Within r2SCAN, Ruddlesden-Popper SrLa₂Al₂O₇ is found to have a shortest Al–O bond length of 1.84 Å, a shortest La–O bond length of 2.45 Å and a shortest Sr–O bond length of 2.65 Å.
Within r2SCAN, wurtz-stannite Cu₂MnSiSe₄ is found to have a shortest Si–Se bond length of 2.29 Å, a shortest Cu–Se bond length of 2.40 Å and a shortest Mn–Se bond length of 2.52 Å.
U2RhC2 (I4/mmm) was studied in r2SCAN, where its shortest Rh–C bond length equals 2.14 Å and its shortest U–C bond length equals 2.31 Å.
Au₄SnP₁₀ (R3m) was studied in r2SCAN, where its minimum P–P interatomic distance equals 2.18 Å, its shortest Au–P bond length equals 2.39 Å and its shortest Sn–P bond length equals 2.75 Å.
SrIn₂O₄ (Fd3̄m) was studied in r2SCAN, where its shortest In–O bond length equals 2.21 Å and its shortest Sr–O bond length equals 2.35 Å.
InGa₂AlO₆ (C2/c) was studied in r2SCAN, where its shortest Ga–O bond length equals 1.82 Å, its shortest Al–O bond length equals 1.86 Å and its shortest In–O bond length equals 2.10 Å.
alpha-Mg₂C₃ was studied in r2SCAN, where its minimum C–C interatomic distance equals 1.32 Å and its shortest Mg–C bond length equals 2.19 Å.
Within r2SCAN, NaLi2PO4 (Pnma) is found to have a shortest P–O bond length of 1.54 Å, a shortest Li–O bond length of 1.94 Å and a shortest Na–O bond length of 2.26 Å.
Within r2SCAN, K₂C₃O₃N₃H (Cmcm) is found to have a shortest N–H bond length of 1.02 Å, a shortest C–O bond length of 1.26 Å, a shortest C–N bond length of 1.34 Å and a shortest K–O bond length of 2.78 Å.
Within r2SCAN, TiP2 (Pnma) is found to have a minimum P–P interatomic distance of 2.34 Å and a shortest Ti–P bond length of 2.53 Å.
CaCoF6 (R-3) was studied in r2SCAN+U, where its shortest Co–F bond length equals 1.78 Å and its shortest Ca–F bond length equals 2.28 Å.
Within r2SCAN, Cr₂AlC (R3m) is found to have a shortest Cr–C bond length of 1.97 Å and a shortest Cr–Al bond length of 2.67 Å.